With PBEsol, we obtain for polar orthorhombic (Pca21) ZrO2 with Sc on 3.12% of the cation sites and H on 1.56% of the anion sites (stress-free, one quasi-random Zr31ScO63H cell, single domain, axis 1 the long one and 3 along the polarization as counted from fluorite) (remark: not checked against measurements) an elastic constant C44 of 80 GPa, an elastic constant C55 of 83 GPa and an elastic constant C66 of 118 GPa.

Calculations on cation-codoped polar orthorhombic ZrO₂ containing Ba (3.12% of cation sites) and Mo (3.12% of cation sites) (at zero stress, single quasirandom Zr₃₀BaMoO₆₄ supercell without domain walls, tensor axes: 1 long axis, 3 along P (P = 0 in fluorite)) with LDA (remark: not checked against measurements) yield an elastic constant C44 of 81 GPa, an elastic constant C55 of 84 GPa and an elastic constant C66 of 117 GPa.